## ZnSnO2 in P21/c
HSE06 results
formation energy: -1.37 eV per atom

## ordered W1.5Mo0.5ReC3 in P-6, (12-30) surface
r2SCAN results
surface energy γ: 3.76 J/m^2

## ThH2S in Pmmn
HSE06 results
calculated minimum direct energy gap: 2.64 eV

## YZrRu in Pnma, (112) surface
PBEsol results
surface energy γ: 1.52 J/m^2

## Be3As2 in I-42d, temperature: 300, bands: hse06, carriers: electrons, doping: 19
phonons at Γ and the response to a field (r²SCAN+rVV10) results
total (electronic + ionic) dielectric constant passed to AMSET: 16.3
effective polar phonon energy: 53 meV

## LiBa3Ca4 in R-3m
r2SCAN results
shear elastic modulus: 5 GPa
E-modulus: 13 GPa

## CsRbCdSiSe4 in Pca21, temperature: 300
r²SCAN+rVV10 results
direction-averaged phonon thermal conductivity of the isotopically pure crystal at 300 K from the Boltzmann transport equation with r2SCAN: 0.34 W m⁻¹ K⁻¹
four-phonon contribution to the total scattering rate of heat-carrying phonons at 300 K (BTE, r2SCAN): 15.3 %
phonon mean-free-path at a normalised accumulated thermal conductivity of 0.5 at 300 K (Peierls–Boltzmann equation, r²SCAN): 11.5 nm

## Cs2CuVTe3S in P-1
Boltzmann equation in r²SCAN results
fraction of the phonon thermal conductivity carried by interband tunneling at 300 K (r2SCAN BTE): 48.84 %
ratio of largest to smallest principal lattice thermal conductivity at 300 K from the phonon Boltzmann equation at the r²SCAN level: 2.32
300 K lattice thermal conductivity (LTC) in the lowest-κ direction from r2SCAN Boltzmann transport calculations: 0.16 W m⁻¹ K⁻¹
mean relative spectral width of the phonon modes at 300 K from Boltzmann transport theory at the r²SCAN level: 6.55 %
average lattice thermal conductivity at 300 K (r2SCAN): 0.24 W m⁻¹ K⁻¹

## HfB2O5 in I41/amd
HSE06 results
calculated minimum direct energy gap: 6.70 eV

## CuIn in P63/mmc
r²SCAN+rVV10 results
calculated density: 8.08 g/cc
energy above the convex hull of competing phases: 79 meV/atom
cohesive energy: 3.37 eV per atom
DOS(EF): 0.43 per eV per atom

## IrSi3As3 in Pmn21
r2SCAN results
calculated density: 6.39 g/cc
cohesive energy: 4.54 eV per atom

## Cd2GaF7 in C2/m
r2SCAN results
calculated density: 5.70 g/cc
energy above the convex hull of competing phases: 80 meV/atom
cohesive energy: 3.69 eV per atom

## Ga2O3 in R-3
r2SCAN results
bulk modulus B: 213 GPa
measured: Ga2O3 (β, C2/m): bulk modulus 202 GPa

## CsGd2CuS4 in Cmcm
r²SCAN+rVV10 results
cell volume per atom: 24.4 Å³ per atom

## NiAg5Al2 in P4/mmm, (110) surface, no spin
r2SCAN results
E_vac − EF: 4.36 eV

## ZnSn4Te5 in P3m1, (01-13) surface
r²SCAN+rVV10 results
surface energy γ: 0.38 J/m^2

## BeSiO3 in Cc, (021) surface
r2SCAN results
remark: may be polar
surface energy γ: 1.36 J/m^2

## In2Ti5N4 in P-3m1
r2SCAN results
total magnetic moment per atom: 0.00 μB/atom

## L10 FePd
phonons alone in PBEsol, with the spins held in order, at 300 K results
intrinsic (phonon-limited) resistivity ρ at 300 K: 2.29 micro-ohm cm
phonon-limited electron mean free path at 300 K: 71.3 nm

## AlGe2As in Pmm2
r2SCAN results
bulk modulus B: 73 GPa

## Y3Te4 in Pm-3m, (110) surface
r²SCAN+rVV10 results
surface energy γ: 0.66 J/m^2

## SrInSn4 in Immm
r2SCAN results
calculated density: 6.36 g/cc
energy above the convex hull of competing phases: 46 meV/atom
cohesive energy: 3.14 eV per atom
DOS(EF): 0.38 per eV per atom

## Co3NiSi8 in Pm-3m
r2SCAN results
hyperbolic window width ΔE: 0.00 eV
chroma: 12
lightness in CIE L*a*b* colour space: 61
a* (+ red, − green): -2
CIE 1976 colour parameter b*: -12
smallest eigenvalue of the plasma frequency tensor: 5.96 eV

## YIrSe2S in Pnma
HSE06+D3 results
calculated band gap: 1.72 eV